DFT results

[RPBE on rescaled rev-vdW-DF2 geometries] one bromine atom incorporated on the molybdenum sublattice of Mo3Si at 0.6 Å below the silicon-terminated (110) face, Br displaced from the lattice site after relaxation (remark: the same calculation in rev-vdW-DF2 missed its lab check on pure metals; metastable, as the impurity lies lower away from the site): substitution energy of Br for Mo (Br referenced to gas-phase HBr minus ½ H2, Mo to solid Mo) = 1.56 eV, segregation energy relative to the equivalent site 4.1 Å below the surface (negative if this site is favored) = -3.65 eV
[PBE0-D3(BJ)//ωB97X-D3(BJ)] gas-phase protolysis Ir(MeCp)(cod) + HCl → Ir(cod)Cl + MeCpH, MeCpH: 1-methylcyclopentadiene, cod: 1,5-cyclooctadiene (remark: the same calculation in ωB97M-V missed its lab check on activation energies; the saddle lies below the separated products): activation enthalpy ΔH‡ at 298 K for the singlet pathway from isolated reactants = 87.5 kJ/mol
[r2SCAN] Y3ReB7 in Cmcm, r2SCAN structure, axes a < c < b: areal ballistic conductance for transport normal to the (001) plane = 0.177 ×10¹⁵ S/m², areal ballistic conductance for transport normal to the (100) plane = 0.252 ×10¹⁵ S/m², areal ballistic conductance for transport normal to the (010) plane = 0.173 ×10¹⁵ S/m², areal ballistic conductance for transport normal to the (110) plane = 0.249 ×10¹⁵ S/m², areal ballistic conductance for transport normal to the (101) plane = 0.245 ×10¹⁵ S/m², areal ballistic conductance for transport normal to the (011) plane = 0.175 ×10¹⁵ S/m²
[a mean-field microkinetic model on r2SCAN+rVV10//rev-vdW-DF2 (worse than guessing on published processes)] plasma-free ALD of Ir metal on Ir(111) by successive pulses of IrCl3, O2 and CH3OH, doses: 10 Pa for 2 s then 100 Pa for 10 s then 100 Pa for 10 s, with 5 s purges (remark: this model missed its lab check; no growth of Ir; that may be false, as this functional puts deposition too far uphill): net areal density of Ir atoms added per cycle at 100 °C = 0.00 atoms/nm²
[PBE0-D3(BJ)/SMD//B3LYP-D4] Si–N bond cleavage by aqueous H2F3⁻ in the silicon nitride cluster model Si(NHSiH3)2F-NHSiH3, 1 M etchant, 3 more waters treated explicitly, associative channel (remark: this method missed its lab check; ωB97M-V's Si-N barriers are far below those from measured etch rates): Δ‡G at 25 °C (greatest increase from the reactants or any preceding local minimum) = 49.1 kJ/mol, log10 of the reaction rate per bond in 1/s from the Eyring equation at 25 °C with 1 M etchant = 4.2
[r2SCAN on r2SCAN+rVV10 geometries] amorphous Al2O3 with 7.2 OH per nm², C atom (bonded to 2 O and C) of intact adsorbed tBuCOOH, coverage 0.90 per nm² (remark: one small patch, and a learned potential made the glass; the surface is metastable, as it has a lower form): C Bader charge (ground state) = 1.57 e
[PBE0-D3(BJ)//ωB97X-D3(BJ)] the gas-phase dissociative ionization e⁻ + Ru(OH) → Ru⁺ + OH + 2 e⁻ (remark: not checked against measurements; an atom's spin-orbit lowering may be too small): thermochemical threshold at 0 K = 10.50 eV
[r2SCAN] an O vacancy in amorphous In-Ga-Zn oxide (In:Ga:Zn = 2:1:3), 162-atom sample no. 5 (remark: a learned potential made the glass; not checked against measurements; the RPA puts such levels lower in energy): CTL (+2/0) depth from the CBM, most stable site at each charge = -0.50 eV
[ωB97X-D3(BJ)] the gas-phase reaction Hf(CH3O)3Cp + SiF(OH)(OSiH3)2 → Hf(OSiF(OSiH3)2)(CH3O)2Cp + CH3OH, second reactant: a molecular model of a silanol beside a fluoride; surface modeled: silica: molar reaction entropy Δ_rS at T = 298 K and p = 1 bar = -61.2 J/(mol K), ΣZPE(products) − ΣZPE(reactants) = 4.5 kJ/mol
[r2SCAN] non-crystalline In2O3, In atom (bonded to 5 O; 3.18 Å from the defect) at interstitial H (charge +1; as a hydroxyl; nearest metals In at 2.6 Å, In at 2.8 Å, In at 2.9 Å, In at 3.2 Å and In at 3.3 Å) (remark: not checked against measurements; a learned potential made the glass; without the cell's charged background, about 0.2 eV higher per unit of positive charge; with the core hole its sign may differ): initial-state ΔBE(In 1s) vs. the In mean in the defect-free film = -0.04 eV, In 1s binding energy shift in the initial-state approximation, relative to the same atom without the defect = 0.03 eV
[ωB97X-D3(BJ)] gaseous Si(OMe)4, name: tetramethoxysilane: Si–O distance (center to ligand) = 1.629 Å, min ∠O-Si-O = 107 degrees, largest O–Si–O bond angle = 114 degrees
[HSE06 ΔSCF on r2SCAN geometries] amorphous mixed oxide of indium, gallium and zinc in the atomic proportions 4:1:1, In atom (neighbours O at 2.14, 2.18, 2.18, 2.24 and 2.36 Å; H at 1.89 Å; nearest metal Zn at 3.14 Å; 1.89 Å from the defect) at interstitial H (charge -1; as H on metal; nearest metals In at 1.9 Å, Zn at 2.0 Å, In at 2.0 Å, Ga at 3.2 Å and In at 3.5 Å) (remark: not checked against measurements; a learned potential made the glass; usually not the lowest form at this charge; without the cell's charged background, about 0.2 eV higher per unit of positive charge): ΔBE(In 3d) relative to the In mean in the defect-free film = -0.18 eV